DFT results

1. amorphous indium zinc oxide with an atomic In:Zn ratio of 1:5, Zn atom (neighbours O at 1.92, 1.93, 1.93 and 1.99 Å; nearest metal Zn at 3.12 Å; 2.47 Å from the defect) at interstitial H (charge +1; as a hydroxyl; nearest metals Zn at 2.5 Å, Zn at 2.5 Å, Zn at 2.5 Å, Zn at 2.6 Å and Zn at 2.7 Å): r²SCAN (remark: such values missed their lab check; a learned potential made the glass) electric quadrupole interaction constant C_Q(⁶⁷Zn) -11.3 MHz, asymmetry parameter of the nuclear quadrupole interaction 0.55
2. (10-14) surface of NiCl2, reaction Ni* + Cl* + HCOOH(g) → Ni(HCOO)* + HCl(g) at a top Ni atom (originally bonded to 5 Cl), simulation cell with a 1.44 nm² cross-section parallel to the surface: r2SCAN+rVV10 (remark: not checked against measurements) reaction energy ΔE for taking up the ligand 0.37 eV
3. amorphous SiO2 surface with an OH density of 4.1 nm⁻², ZrCl4 adsorbed, cell footprint 1.45 nm²: transition-state theory on r2SCAN+rVV10 (remark: not checked against measurements; one patch of a glass that a learned potential made; the slab has a lower form) Arrhenius activation energy for molecular desorption (250 °C) 1.20 eV, log10 of the prefactor of molecular desorption in s⁻¹ at 250 °C 17.4, log10 of the molecular desorption rate constant in s⁻¹ at 150 °C 3.1, log10 of the molecular desorption rate constant in s⁻¹ at 250 °C 5.9, log10 of the molecular desorption rate constant in s⁻¹ at 350 °C 7.7, log10 of the molecular desorption rate constant in s⁻¹ at 450 °C 9.0
4. ZnInGaO4 (R3m), B on the Ga site (B_Ga): DD-RSH-CAM (remark: the carriers may be the host's own; a charge may not be stable) maximum stable charge state 2 e
5. wet-etch step in which H3PO4 in water breaks the Si-Ge bond of the SiGe cluster model SiH2(GeH3)-GeH3, 3 additional explicit water molecules, 1 M etchant, direct pathway without adduct formation: ωB97M-V/C-PCM//B3LYP-D4 (remark: this method missed its lab check; the change with temperature is unreliable; ωB97M-V's barriers for Ge and SiGe are far above those from measured etch rates) decadic logarithm of the Eyring–Polanyi rate per bond in s⁻¹ at 80 °C with etchant at 1 mol dm⁻³ -6.4, decadic logarithm of the Eyring–Polanyi rate per bond in s⁻¹ at 160 °C with etchant at 1 mol dm⁻³ -4.6
6. a free-standing (100) film of 4 cation layers cut from polar orthorhombic (Pca21) Hf0.5Zr0.5O2, polar axis c, Hf and Zr in alternate planes, with 2 × (O replaced by 2 F) on each face per 26 Å² cell: r2SCAN+rVV10 (remark: not checked against measurements) Δd_1,2/d_bulk (cation layers counted from the positive-polarization face) 0.8 %, Δd_2,3/d_bulk (cation layers counted from the positive-polarization face) 0.0 %, Δd_3,4/d_bulk (cation layers counted from the positive-polarization face) 1.0 %
7. β-Ga2O3 (C2/m), Cu on the Ga site (Cu_Ga), charge -1, spin 1/2, on the Ga site with 6 O at a mean 2.00 Å, about C1 symmetry, nucleus: O with 3 Ga at 1.85 to 2.07 Å and 1 Cu at 1.99 Å, 1.99 Å from the atom with the most spin: HSE p-orbital spin population in the atom's PAW sphere 0.053 electrons
8. the reaction Ir(EtCp)(cod)* → Ir(EtCp)* + cod* on Ir(111) precovered with 7.4 O per nm², 1.61 nm² cell, cod: 1,5-cyclooctadiene: rev-vdW-DF2 (remark: this method missed its lab check on clean surfaces' barriers; includes a transfer of charge that depends on the cell, and is probably overstated; DFT didn't follow the whole path) activation energy from the adsorbed reactant 1.87 eV
9. otherwise H-covered Si(001)-2×1, band of the Si-Si stretch of SiH3 bonded to Si (mixed with the motion of the slab's own bonds; one mode per cell) at the reacting site after the step Si2H6(g) → SiH3* + SiH3* (at neighbouring atoms of two dimers in one row (bare Si and bare Ge)), 2.4 nm² cell: GGA-PBEsol (remark: the product may have lower forms) average bond length for the stretching mode 2.347 Å
10. the aqueous cleavage of the Si-H bond of Si(SiH3)3-H (a cluster model of silicon) by water, 3 further explicit waters, in pure water, associative path: r2SCAN-D4/SMD//B3LYP-D4 (remark: this method missed its lab check; in ωB97M-V/SMD it lies below a neighboring minimum, so is no barrier from that side) ΔG‡(TS1) relative to separated reactants (Si–O formation + 2 H transfers, 25 °C) 108.3 kJ mol⁻¹
11. MoP (P-6m2), unsupported (0001) film with a thickness of 0.8 nm, made, thickness 5 atomic layers, two Mo-terminated surfaces, plus an ordered top-side Cl adlayer, areal density 5.5 at./nm², T = 300 K, I ∥ [1-100]: PBEsol on rescaled r2SCAN geometries (remark: not checked against measurements; the adsorbed atoms are so close that they probably repel and overlap) ballistic electrical conductance per unit transverse length 7.55 G₀/nm, Sharvin conductance per unit cross section GSh/A 0.741 ×10¹⁵ S/m², ballistic conductance per unit area normalised by its bulk value 1.20, CRTA conductivity divided by the bulk value at identical τ 0.513
12. amorphous indium zinc oxide with an atomic In:Zn ratio of 1:2, Zn atom (bonded to 5 O at 1.99 to 2.20 Å), defect-free, melt-quenched sample 1: HSE06 on r2SCAN geometries (remark: such values missed their lab check; a learned potential made the glass) electric quadrupole interaction constant C_Q(⁶⁷Zn) 8.3 MHz
13. N + Hf system (two neutral atoms in free space), head-on approach along the lowest potential curve found, at the stated c.m. energy: scalar-relativistic ωB97M-V (remark: not checked against measurements; lacks spin-orbit coupling, which matters here) r_min at 1 eV 1.334 Å, r_min at 3 eV 1.294 Å, r_min at 10 eV 1.196 Å, r_min at 30 eV 1.048 Å, r_min at 100 eV 0.848 Å
14. reaction SiH2I2(g) → SiH2I(g) + I(g): CCSD(T)//ωB97X-D3(BJ) (remark: not checked against measurements) energy required to break the bond at T = 0 K 3.01 eV
15. decomposition of surface-bound BH2OC(CH3)(CHC(CH3)(O)) to adsorbed acetylacetonate and adsorbed BH2 on ruthenium (10-15), acac: acetylacetonate: rev-vdW-DF2 (remark: not checked against measurements) reaction energy for separately adsorbed reactants and products -0.22 eV
16. Al3Nb (I4/mmm), W on Al's site, the 4d Al site, D022 structure: r²SCAN (remark: not checked against measurements) formation energy above that of the most favorable W site, at the Al-rich extreme where the formation energy of a native defect falls to zero 4.55 eV, formation energy above that of the most favorable W site, at the Nb-rich extreme where the formation energy of a native defect falls to zero 0.19 eV, defect formation energy relative to the lowest-energy W site, with chemical potentials halfway between their extremes 2.36 eV